Calculated properties

When ordered Hf0.5Zr2.5N2 (C2/m) is calculated with r2SCAN, the formation energy is -1.6 eV/atom.